According to PET-MAD-S 1.6 (machine-learned potential), cubic In₃BP₄ [P4̄3m, no. 215] (at a pressure of 1.5 GPa) has a mean atomic volume of 21.0 Å³ per atom.